Simulation summary

When CdBeS2 [Pna21] is calculated with PBEsol, the density is 4.13 g/cm³ and the energy above competing phases is 26 meV/atom.
When CaLaFeSbO6 [P21] is calculated with r2SCAN+U, the shear modulus is 58 GPa and the Young's modulus is 153 GPa.
When MgMn2(PO4)2 [P-1] is calculated with r2SCAN+U, the formation energy is -2.57 eV per atom.
We ran HSE06 on Fe2SiO4 [Pnma] and found that its free path beyond which half of the heat is carried at 300 K by the Boltzmann equation in HSE06 is 14.3 nm and its share of the heat-carrying phonons' scattering that is by four-phonon collisions at 300 K by the Boltzmann equation in HSE06 is 10.4 %.
When Nd4GaTe3 [P2/c] is calculated with r2SCAN+rVV10, the formation energy is -1.50 eV per atom.
We ran r²SCAN on NaAg2In5 [Immm] and found that its volume is 24.9 Å³ per atom.
We ran r²SCAN on Ho2RuZn3 (20-25) [R-3m] and found that its work function is 3.33 eV.
We ran PBEsol on Ho4GaS3 [Pm-3m] and found that its volume is 20.9 Å³ per atom.
When CaZnO2 [Pmc21] is calculated with G0W0@r2SCAN (with r2SCAN's spin-orbit coupling added), the computed least direct gap by G0W0 with spin-orbit coupling is 4.11 eV and the computed excess of the least direct gap over the band gap by G0W0 with spin-orbit coupling is 0.04 eV.
When Sc3AlSi2 [Cmcm] is calculated with r2SCAN, quasi-harmonic to first order, the mean linear thermal expansion at 300 K by r2SCAN is 9.5 10⁻⁶/K, the mean linear thermal expansion from 300 to 1000 K by r2SCAN is 10.5 10⁻⁶/K, the mean Grüneisen parameter at 300 K by r2SCAN is 1.348 and the thermal pressure coefficient at 300 K by r2SCAN is 2.63 MPa/K.
We ran r2SCAN+U on Ti2VO4 [C2/m] (temperature: 300) and found that its share of the heat-carrying phonons' scattering that is by four-phonon collisions at 300 K by the Boltzmann equation in r2SCAN+U is 2.9 % and its free path beyond which half of the heat is carried at 300 K by the Boltzmann equation in r2SCAN+U is 42.2 nm.
When the (10-17) surface of Y4TeS2 [R-3m] is calculated with r2SCAN+rVV10, the work function is 2.94 eV.
We ran AMSET without the carriers' screening of phonons (r2SCAN's bands fitted to HSE06's, with spin-orbit coupling) on orthorhombic barium hydride and found that its mobility of holes at 900 K by AMSET is 3 cm²/(V s), its peak power factor with holes at 900 K by AMSET is 3.5 μW/(cm K²), its Seebeck coefficient with 10¹⁹ holes per cm³ at 900 K by AMSET is 478 μV/K, its peak figure of merit with holes at 900 K for an assumed lattice is 0.28, its mobility of holes at 900 K by AMSET along the second-best axis is 3 cm²/(V s) and its rate at which polar phonons scatter holes in the pure crystal at 900 K is 380.2 per ps.
We ran G0W0@r2SCAN on zinc-blende GeSi [F-43m] and found that its complexity factor of the holes by G0W0 is 2.3, its hole mass by G0W0, in the lightest direction is 0.32 mₑ, its hole mass by G0W0, in the heaviest direction is 0.32 mₑ, its assured complexity factor of the holes by G0W0 is 2.3 and its assured density-of-states mass of the holes by G0W0 is 0.56 mₑ.
When Mg2GaAsN4 [Pmn21] is calculated with r²SCAN, the Debye mean of the sound speeds is 4.82 km/s, the highest sound speed in any direction is 8.37 km/s, the lowest sound speed in any direction is 3.62 km/s, the acoustic impedance of a polycrystal is 34.2 MRayl and the least lattice thermal conductivity at 300 K by Cahill's model is 1.36 W/(m K).
When InSbTe2 [R3m] is calculated with r2SCAN+rVV10, the bulk modulus is 26 GPa.